[DFT (PBE)] La2MnCoGa2 (space group P4/nmm, tetragonal): largest atomic spin magnetic moment = 3.310 Bohr magnetons
[optB86b-vdW] ZrSe3, sheet, +0.8% biaxial strain in its plane: E(ε) − E(0) = 1.080 meV atom⁻¹, mean in-plane 2D stress (positive = tensile) = 0.896 N/m
[MACE-MPA-0 (machine-learned potential)] CoCuPt (space group P6_3/mmc, hexagonal): heat of formation = 0.1 eV/atom
[DFT (r2SCAN)] MgGeBr6, sheet: calculated E_gap = 2.0 eV
[DFT (PBEsol)] Ruddlesden-Popper Sr2HfO4 (space group I4/mmm): V/N = 15 Å³/atom
[PET-OMat-S (machine-learned potential)] Pt4Bi7Sb (space group R3, rhombohedral), (0001) biaxial strain, ε = +0.8%: E(ε) − E(0) = 0.884 meV atom⁻¹, mean in-plane normal stress in the tension-positive convention = 0.649 GPa
[WC] FeSe, sheet, +0.5% biaxial strain in its plane (remark: doubtful): calculated E_gap = 0.0 eV
[HSE06@PBE] MgZn7S8 (space group P3m1), +3% biaxial strain in the (0001) plane, other dimensions held: calculated E_gap = 3.0 eV
[DFT (LDA)] ordered Mg0.5Zn0.5Te (space group Pm, monoclinic): relative energy vs. the Cm ordering with 58% heteroatomic pairs = 4.810 meV atom⁻¹
[DFT (PBEsol)] AgBiS2 (space group R-3m, rhombohedral): lowest Γ-point phonon frequency excluding acoustic modes (imaginary reported as negative) = 69.60 cm^-1
[DFT (PBE)] Sr4ZrSn3O12 (space group Pmmm, orthorhombic), at a pressure of 2 GPa: calculated E_gap = 2.1 eV
[DFT (PBEsol)] NiBi2SnO6 (space group R3, rhombohedral): electron effective mass m* = 1.14 mₑ